Simulation summary

* Ta12RhAuSb2 [Pmm2]: SevenNet-l3i5 (machine-learned potential) mean atomic volume 18 Å3/atom
* CaGa2GeO6 [R-3]: DFT-r2SCAN mean atomic volume 12 Å3/atom